| Compound | Space group | System | Method | Remark | Result |
|---|---|---|---|---|---|
| Ga-doped wurtzite Zn0.67Mg0.33O with Ga on 8.33% of cation sites and charge-compensating vacancies on 4.17% of cation sites | - | zero stress, one Zn26Mg16Ga4O48 special quasirandom structure (SQS) | LDA | not checked against measurements | electromechanical coupling coefficient k_t² 21.5 % |
| fourth transition state in the aqueous cleavage of the Si-Si bond of SiF3-SiF3 (a cluster model of silicon) by HF2⁻ | - | 3 further explicit waters, etchant at 1 mol/L, associative path; at this point: 2 H transfers | B3LYP-D4/C-PCM | - | Si(central)–Si(leaving) bond length 4.364 angstrom; absolute value of the imaginary frequency 365 1/cm |
| the reaction cyclo[CH2CH2CH2CH2CH2CH]* → cyclo[CH2CH2CH2CH2CHCH]* + H* on Rh(100) | - | - | optB88-vdW//rev-vdW-DF2 | the same calculation in rev-vdW-DF2 missed its lab check | activation barrier relative to the adsorbed reactant 0.38 eV |
| rock salt MgO | - | Pb substitutional on Mg, spin state with total moment 1 μB for defect charge +1 and 0 μB for defect charge 0 | r2SCAN | such barriers missed their lab check, and real ones can be far lower | classical thermal barrier for electron capture from the 1D configuration-coordinate model, starting charge state +1 0.99 eV; Marcus electron-capture barrier, q = +1 1.08 eV; classical barrier for hole capture at charge state 0 (configuration-coordinate diagram) 0.43 eV; Marcus-theory energy barrier to hole capture, initial charge 0 0.34 eV |
| corundum (Al2O3) | - | Zr substitutional on Al complexed with a Hf substitutional on Al, charge -2, atom: O with 2 Al at 1.73 to 1.78 Å, 1 Hf at 2.11 Å and 1 Zr at 2.13 Å, 2.1 Å from the defect | r2SCAN | - | net Bader charge on O in the ground state -1.56 e; defect-induced change in the Bader charge on oxygen 0.11 e |
| monoclinic HfO2 | P2_1/c, no. 14 | Fe substitutional on Hf | HSE06 | this method missed its lab check on levels | zero-phonon line for hole capture in charge state -2 3.53 eV; lattice reorganization energy λ (h⁺ capture, initial q = -2) 0.94 eV; average vibrational quantum for hole capture by a center of charge -2 72 meV; lower bound on the electron–phonon coupling strength (Huang–Rhys S) for hole capture at defect charge -2 13.1; classical NMP hole-capture barrier (initial charge state -2) 1.78 eV; luminescence peak if a centre of charge -2 captures a hole radiatively 2.59 eV |
| the aqueous conversion of [TiO(C2H3NO2)(OH)2]²⁻ (distorted square pyramidal, singlet, ligand bound by 1 O on N and 1 carbonyl O) to [Ti(C2H3NO2)(OH)4]²⁻ (octahedral, singlet, ligand bound by 1 O on N and 1 carbonyl O) | - | balanced by liquid water; ligand, in any protonation state: acetohydroxamate | r2SCAN-D4/SMD//B3LYP-D4 with no outer waters | not checked against measurements | standard free energy change ΔG° at 25 °C 5.7 kJ/mol |
| sphalerite ZnTe | - | interstitial H atom complexed with a Te vacancy, C2v-symmetric defect, net charge +1 | PBEsol at r2SCAN's lattice | - | H–Zn separation averaged over 2 neighbours of the defect's hydrogen atom (64-site supercell, single-k-point sampling) 1.795 angstrom |
| amorphous Al2O3/amorphous SiO2 heterostructure | - | O atom (bonded to 3 Al at 1.74 to 1.95 Å; 2.7 Å from the defect's centre; 3.2 Å into the amorphous Al2O3 from the interface) at an O vacancy with added 2 H (charge 0; 0.8 Å into the amorphous Al2O3 from the interface) in a stack | r2SCAN ΔSCF on HSE06 geometries | atoms' shifts narrowly missed their lab check; one small model of the interface | O 1s XPS peak shift toward higher binding energy from the average position inside the amorphous Al2O3 before the defect is introduced 0.18 eV |
| Mg on Ga's site near the interface of Si3N4 on the polar faces of GaN | - | 5.9 Å into the GaN from interface 1, the Ga face, (0001), of GaN against Si3N4 | HISS | one site in one model; shallow levels aren't counted | stable charge state across the GaN band gap -1 e |
| V_O–N pair near the Al2SiO5/GaN(0001) heterointerface | - | amorphous Al2SiO5 on GaN(0001) (Ga face), interface no. 1, 0.8 Å from the interface into the Al2SiO5 | r2SCAN | one site in one model; the same calculation in HSE06 missed its lab check | Et − Ev (+2/0), GaN 0.63 eV; Et − Ev (0/-1), GaN 1.63 eV |
| bare Ru(0001) | - | band of the antisymmetric C-H stretch of CH3 bonded to Al (2 modes per cell) at the reacting site after the step AlMe2(OiPr) → AlMe(OiPr)* + Me*, 1.0 nm² cell | rev-vdW-DF2 | not checked against measurements; the product may have lower forms | surface-normal component of the infrared intensity per cell 1.3 km/mol |
| A-La2O3 | - | O self-interstitial, total spin moment of 0 μB in the 0 charge state and 1 μB in the -1 charge state, with a metastable structure in the 0 charge state | r2SCAN | one charge is never the lowest (negative U) | offset ΔQ of the potential energy curve minima for charge states 0 and -1 6.12 amu^½ Å; maximum ionic displacement between the 0 and -1 charge states 0.90 angstrom |
| a-In–Ga–Zn–O with cation ratio In:Ga:Zn = 4:1:1 | - | O atom (of a hydroxyl; neighbours In at 2.28 Å (which has 6 O), In at 2.41 Å (6 O), In at 2.48 Å (6 O); H at 0.965 Å; 0.97 Å from the defect) at interstitial H (charge +1; as a hydroxyl; nearest metals In at 2.7 Å, Zn at 2.7 Å, Zn at 2.8 Å, In at 2.8 Å and In at 2.9 Å) | r2SCAN with a full core hole | such values missed their lab check; a learned potential made the glass | O K-edge absorption onset shift relative to the same atom without the defect 1.72 eV; O K-edge XAS spectral centroid relative to that of the same atom in the absence of the defect 1.07 eV |
| Ga-Zn-O in the amorphous phase (Ga:Zn at. ratio 2:1) | - | O atom (bonded to 2 Ga and 1 Zn; 3.87 Å from the defect) at an O vacancy with one H 2.6 Å away (charge -1; as H on metal; the missing O was bonded to 3 Ga; the metals nearest to the vacant site are Ga at 1.4 Å, Ga at 1.6 Å, Ga at 2.2 Å, Ga at 3.4 Å and Zn at 3.4 Å) | HSE06 on r2SCAN geometries | such values missed their lab check; a learned potential made the glass; metals trap two of the electrons | ¹⁷O quadrupolar coupling constant C_Q 5.28 MHz |
| diamond cubic Si | Fd-3m | In on Si's site next to interstitial Cr, charge +1, spin 2, about Cs symmetry, nucleus: Si with 4 Si at 2.32 to 2.36 Å, 4.84 Å from the atom with the most spin, mean of 2 alike | DD-PBE0 on HSE06 geometries | the isotropic part lacks core polarization | Fermi-contact hyperfine coupling a for silicon-29 -5.74 MHz; anisotropic HF interaction constant b for ²⁹Si (defined by A∥ = a + 2b) -0.36 MHz |
| reaction Ti(N(CH3)2)4* → Ti(CH3NCH2)(N(CH3)2)3* + H* on Si-terminated C54-TiSi2(111) precovered with 3.9 N(CH3)2 per nm² | - | slab area 1.82 × 10⁻¹⁴ cm² per cell | harmonic transition-state theory on RPBE//rev-vdW-DF2 | the search may have missed a lower arrangement of the layer; may be too fast, as any rise to the separated fragments isn't counted | log10 of the reactive sticking probability at 300 °C, assuming no blocking by the layer -24.6 |
| extra germanium atom in organosilicate glass (SiCOH) with one methyl group per three Si | - | defect charge 0, ensemble average over cells | r2SCAN | the glass is a bond-switching model | Bader atomic charge of Ge at the migration starting point 1.06 e; net spin moment at the initial site of the migration path 0.0 Bohr magnetons; closest-atom distance from Ge at the starting site for migration 1.57 angstrom; lattice strain energy of the amorphous network before the migration jump 6.46 eV |
| Si2N2O | Cmc2_1, no. 36 | C substitutional on N, spin state with total moment 1 μB for defect charge 0 and 0 μB for defect charge -1 | DD-r2SCAN | such values missed their lab check | Eem^vert (e⁻ capture, initial q = 0) 3.38 eV; vertical photoionization energy for electron emission from charge state -1 5.41 eV; vertical photoluminescence energy for hole capture at charge -1 2.64 eV; vertical optical transition energy for hole ionization at q = 0 4.66 eV |
| amorphous gallium zinc oxide (Ga:Zn = 1:2 in atomic ratio) with interstitial chlorine | - | EF = E_CBM, μ = ½E(Cl2) | DD-PBE0 | a learned potential made the glass; not checked against measurements | formation energy standard deviation among defect sites, charge -1 0.31 eV |
| a-In–Ga–Zn–O with cation ratio In:Ga:Zn = 1:2:1 | - | Ga atom (bonded to 5 O; 3.89 Å from the defect) at an O vacancy (charge +2; the missing O was bonded to 2 Ga and 1 Zn; nearest metals Ga at 1.9 Å, Zn at 2.3 Å, Ga at 2.6 Å, Zn at 3.2 Å and Zn at 3.2 Å) | r2SCAN | not checked against measurements; a learned potential made the glass; without the cell's charged background, about 0.2 eV higher per unit of positive charge; with the core hole its sign may differ | ΔEB(Ga 1s, initial state) with respect to the pristine-film Ga average -0.17 eV; change in the atom's initial-state Ga 1s binding energy on introducing the defect -0.24 eV |
| AlN(0001) with 3/4 ML of F (1 ML = one per top-layer Al atom) | - | surface Al atom (bonded to 3 N, and to Cl of the adsorbate; 1.7 Å below the adsorbate-free surface's top heavy atom) beside reacted SiMe3Cl (split into C3H9Si (on F) and Cl (on Al)), adsorbed at a surface density of 1.00 × 10¹⁴ per cm² | PBEsol ΔSCF on r2SCAN+rVV10 geometries | its lab check passed, but had no case like this; the slab has an unscreened polarization field; the slab's own field lowers the top's lines by roughly 0.55 eV against the substrate's; other products may be lower | Al 2p3/2 BE shift from the substrate signal -0.11 eV |
| W(CO)6 adsorbate on a clean GaN(10-10) substrate | - | undissociated, 1.01 molecules/nm² | r2SCAN+rVV10 | at best metastable, as a reacted form is lower in r2SCAN+rVV10 | surface preparation energy (distortion to the adsorption geometry) 1.12 eV; adsorbate deformation energy 2.06 eV; interaction energy of the strained adsorbate and surface in the distortion/interaction analysis -5.40 eV; nonlocal dispersion contribution to the adsorption energy -0.70 eV |
| surface-bound Al(C2H5)2F on aluminum-terminated NiAl(100) | - | - | rev-vdW-DF2 | this method missed its lab check on binding energies; some starts fell apart, so it may be short-lived | adsorption Gibbs free energy ΔG_ads(T, p) at T = 200 °C and p = 10 Pa, harmonic approximation -0.69 eV; adsorption Gibbs free energy ΔG_ads(T, p) at T = 300 °C and p = 10 Pa, harmonic approximation -0.40 eV; adsorption Gibbs free energy ΔG_ads(T, p) at T = 400 °C and p = 10 Pa, harmonic approximation -0.11 eV |
| rearranged amorphous SiO2 with F | - | one impact of a neutral 50 eV Ar atom, normally incident, impact parameters 0.81 Å (F, at the top) and 1.47 Å (Si, 1.3 Å below the top), 0 K, depth zero at the highest host atom, positive inward, negative outward | r2SCAN molecular dynamics | the total energy wasn't well conserved; one trajectory, not a mean; a learned potential made the glass | E_kin of the projectile at 0.8 fs 50.00 eV; E_kin of the projectile at 5 fs 49.86 eV; E_kin of the projectile at 9.2 fs 48.21 eV; E_kin of the projectile at 13.6 fs 38.53 eV; E_kin of the projectile at 16.6 fs 28.90 eV; E_kin of the projectile at 18.9 fs 25.23 eV |
| initially bare CoSi2(111), ending in a Si-Co-Si trilayer, after adsorbing 0.9 O per nm² | - | 1.10 nm² cell | r2SCAN+rVV10 | - | number of cleaved back bonds in the supercell 0 |
| structurally distorted (100)-oriented cubic TaN with a bare surface | - | surface Ta atom (bonded to 5 N, and to 2 C of the adsorbate; 0.6 Å below the adsorbate-free surface's top heavy atom; one of 2 alike) beside intact adsorbed benzene, adsorbed at a surface density of 0.65 × 10¹⁴ per cm² | r2SCAN ΔSCF on r2SCAN+rVV10 geometries | its lab check passed, but had no case like this; the thin slab distorts; the surface is metastable, as it has a lower form; the slab is probably too thin, so it may be 0.4 eV off | Ta 4f7/2 BE shift from the substrate signal -0.10 eV; Ta 4f7/2 initial-state shift vs. the substrate line -0.16 eV; relaxation contribution to the Ta 4f7/2 chemical shift with respect to the substrate peak 0.06 eV |
| amorphous phase of Nb2O5 | - | reaction Nb-O + HBr → Nb-Br + H-O of one molecule with one Nb-O bond, one bond chosen as representative, 1.94 Å long, coordination 7 O at the attacked Nb and 2 Nb at the leaving O, angle at that O 166° | rev-vdW-DF2 on r2SCAN+rVV10 geometries | the same calculation in r2SCAN+rVV10 missed its lab check on reaction energies; a learned potential made the glass; other bonds change too; the search is unsure in glasses with a metal; the attacked bond doesn't fully break | overall reaction energy from the free gas molecule and guest-free glass to the product (negative if downhill) 0.20 eV |
| amorphous In-Zn oxide (In:Zn = 5:1) | - | Zn atom (bonded to 5 O; to 4 O without the defect; 2.25 Å from the defect) at an O vacancy (charge +2; the missing O was bonded to 2 In and 1 Zn; nearest metals Zn at 2.3 Å, In at 2.3 Å, In at 2.5 Å, Zn at 3.0 Å and Zn at 3.1 Å) | LAK on r2SCAN geometries | such values missed their lab check; a learned potential made the glass | ⁶⁷Zn quadrupolar coupling constant C_Q 28.2 MHz |
| extra Sc atom in FSG dielectric (SiOF) (7% F) | - | charge q = +1, EF − E_VBM = Eg/2, mean of the per-cell minimum-energy sites | DD-PBE0 on r2SCAN geometries | not checked against measurements; the glass is a bond-switching model | dissolution energy with respect to a free Sc atom -4.66 eV |
| TiN(111) slab capped by a complete layer of NH in place of the next N plane | - | surface Ti atom (bonded to 3 N, and to 2 O of the adsorbate; 0.9 Å above the adsorbate-free surface's top heavy atom) beside intact adsorbed RuO4, adsorbed at a surface density of 1.08 × 10¹⁴ per cm² | RPBE ΔSCF on r2SCAN+rVV10 geometries | its lab check passed, but had no case like this; an idealized termination; its calibration, in a metal, may not carry over; a bond of the surface opens | Ti 2p3/2 binding energy (referenced to the Fermi level, calibrated to one measured line) 455.56 eV |
| the reaction Ir(cyclo[CCHCHCHCH])(C2H4)2* → Ir(C2H4)2* + cyclo[CCHCHCHCH]* on Ir(100) | - | - | harmonic transition-state theory on r2SCAN+rVV10//rev-vdW-DF2 | the same calculation in rev-vdW-DF2 missed its lab check on barriers; a bond is so stretched that an adsorbate may be little more than its pieces | log10 of the reverse rate coefficient in s⁻¹ per surface site at 300 °C, for unit coverages of the reacting species 7.1 |